First-principles data

| compound | case | theory | remark | effective activation Gibbs energy at 25 °C (maximum rise above the lowest preceding minimum, reactants included) [kJ/mol] | log10 of the reaction rate per bond in 1/s from the Eyring equation at 25 °C with 1 M etchant | log10 k_Eyring (second order, per bond, k in L mol⁻¹ s⁻¹, dilute limit, 25 °C) |
|---|---|---|---|---|---|---|
| Si–Ge bond cleavage in SiH2(GeH3)-GeH3 (a cluster model of SiGe) by NH2O⁻ in aqueous solution | 3 further explicit waters, etchant at 1 mol/L, associative path | ωB97M-V/SMD//B3LYP-D4 | this method missed its lab check; ωB97M-V's barriers for Ge and SiGe are far above those from measured etch rates | 33.2 | 7.0 | 7.0 |